Calculations on Sn2CuIn (P4/mmm) with r2SCAN+rVV10 yield a volume of 22.3 Å³ per atom.
Calculations on Rb2CdF4 (I4/mmm) with rMS-RPBEl yield a volume of 21.4 Å³ per atom.
With MACE-MPA-0 (machine-learned potential), we obtain for MgSc2ZrO (P4/mmm) a volume of 18.6 Å³ per atom.
Calculations on InGaNSb (Pmn21) with DFT (PBEsol) yield a volume of 19.3 Å³ per atom.